DFT results

crystal & symmetry & system & method & result \\
\hline
Rh2Ga2Ge & No. 12 & - & PET-OMat-S (machine-learned potential) & volume 16.1 Å³ per atom \\
SbAsTe3 & No. 62 & ultrathin sheet, 3 layers & sX-LDA & calculated smallest direct gap 0.860 eV \\